Simulation summary

| crystal | symmetry | system | theory | work function [eV] |
|---|---|---|---|---|
| Li12Ca2La2Te3(10-14) surface | R-3m, rhombohedral | - | DFT-r2SCAN | 2.84 |
| YSc2Au6(310) surface | Immm, orthorhombic | - | DFT-r2SCAN | 4.04 |
| SrHfAs2(10-14) surface | R-3m, rhombohedral | - | r²SCAN+rVV10 | 3.79 |
| ReBe3(110) surface | Pm-3m, cubic | - | DFT-PBEsol | 4.99 |
| Ba2C6F3 | P-3m1 | (0001) surface | DFT-r2SCAN | 2.14 |
| YMg2Si2(110) surface | P4/mmm, tetragonal | - | DFT-r2SCAN | 3.86 |
| HfTi2Nb6Mo(11-23) surface | R-3m, rhombohedral | - | DFT-r2SCAN | 4.02 |
| SmNiH3(111) surface | Cmcm, orthorhombic | - | DFT-r2SCAN | 3.38 |
| Sc7Ti2TaN10(31-4) surface | C2/m, monoclinic | - | DFT-r2SCAN | 2.28 |
| half-Heusler HfOsTe(100) surface | - | - | r²SCAN+rVV10 | 3.74 |
| Tl2PdSe2(010) surface | Cmc21, orthorhombic | - | r²SCAN+rVV10 | 3.98 |
| ScTa3O6(10-11) surface | R-3, rhombohedral | - | DFT-r2SCAN | 4.05 |
| U2Cr2C3(31-1) surface | C2/m, monoclinic | - | DFT-r2SCAN | 3.18 |
| ordered Hf0.5Zr0.5Cu(110) surface | P4mm, tetragonal | - | DFT-r2SCAN | 4.18 |
| HfPd2Au3(100) surface | C2/m, monoclinic | - | DFT-r2SCAN | 4.80 |
| TaPdPt2(112) surface | I4/mmm, tetragonal | - | DFT-r2SCAN | 5.07 |
| Zr8Tc(10-10) surface | R32, rhombohedral | - | DFT-r2SCAN | 4.08 |
| ScTi2B6 | R-3m | (10-12) surface | DFT-r2SCAN | 4.02 |
| Ta6Zn7(11-20) surface | R-3m, rhombohedral | - | DFT-r2SCAN | 4.67 |
| CaMnB4 | Pbam | (121) surface | DFT-r2SCAN | 3.39 |
| Sc2Ru3Si(11-22) surface | P63/mmc, hexagonal | - | DFT-r2SCAN | 3.86 |
| Zr5Cu4(110) surface | I4/mmm, tetragonal | - | DFT-r2SCAN | 3.69 |
| HfZrAl5Si(001) surface | Pmma, orthorhombic | - | DFT-r2SCAN | 4.22 |
| Li2IrSi3(11-20) surface | P63/mmc, hexagonal | - | DFT-r2SCAN | 4.24 |
| HfNb2Sn(111) surface | P42/mmc, tetragonal | - | DFT-PBEsol | 3.88 |
| tetragonal pentamolybdenum trisilicide(301) surface | - | - | DFT-r2SCAN | 4.42 |
| Fe2CoGa(210) surface | F-43m, cubic | - | DFT-r2SCAN | 4.33 |
| delta-titanium hydride(110) surface | Fm-3m, cubic | - | DFT-r2SCAN | 3.69 |
| VWTc2 | Fm-3m | (211) surface | DFT-r2SCAN | 4.24 |
| Lu3As2Se(105) surface | Immm, orthorhombic | - | DFT-r2SCAN | 3.07 |
| Ta2WSi6 | I4/mmm | (109) surface | r²SCAN+rVV10 | 4.40 |
| Sr5Al2Sb6 | Pbam | (041) surface | r²SCAN+rVV10 | 3.95 |